Computed values

| crystal | system | functional | remark | nuclear quadrupole coupling constant C_Q of ¹⁷O [MHz] | EFG tensor asymmetry |
|---|---|---|---|---|---|
| amorphous InGaZnO₄ | O atom (bonded to 2 In, 1 Ga and 1 Zn; 3.19 Å from the defect) at an O vacancy (charge 0; the missing O was bonded to 1 In and 3 Ga; nearest metals Ga at 1.8 Å, Ga at 2.3 Å, Ga at 2.3 Å, In at 2.4 Å and Ga at 3.6 Å) | DFT (r2SCAN) | such values missed their lab check; a learned potential made the glass; it may ionize in a larger cell | 2.78 | 0.50 |